{"formula": "Cr at the Σ13 (431)[1̄11] symmetric tilt grain boundary in bcc Mo", "case": "solute swapped for a Mo atom 1.7 Å from the plane of the boundary, one per 1.01 nm² of boundary area", "xc": "DFT (r2SCAN)", "remark": "this method missed its lab check", "E_seg vs. substitutional solute in bulk Mo (E_seg < 0: segregation favored) [eV]": -0.08}